First-principles data

Ce2FeGe4 in Amm2, +2% uniaxial strain along [100], other dimensions held / DFT (PBEsol) / electronic density of states near the Fermi level (within about 0.2 eV): 1.579 states/eV per atom / spin polarization near E<sub>F</sub>: -24.88 % / maximum site-projected spin moment: 0.986 μB / energy relative to the unstrained structure: 4.576 meV/atom / axial stress under uniaxial loading (tensile positive): 3.619 GPa
Lu<sub>4</sub>FeCd<sub>3</sub> in No. 123 / r2SCAN meta-GGA / electronic density of states near the Fermi level (within about 0.2 eV): 0.506 states/eV per atom / polycrystalline shear modulus in the Voigt-Reuss-Hill approximation: 36.00 GPa / E<sub>VRH</sub>: 92.87 GPa / elastic stiffness coefficient c<sub>11</sub>: 122.4 GPa / elastic stiffness coefficient c<sub>12</sub>: 37.24 GPa / elastic stiffness coefficient c<sub>13</sub>: 63.86 GPa
ScZrBi in P4/nmm / vdW-DF3-opt2 / electronic density of states near the Fermi level (within about 0.2 eV): 0.940 states/eV per atom
HfRh5 in Cmmm / HSEsol / electronic density of states near the Fermi level (within about 0.2 eV): 0.723 states/eV per atom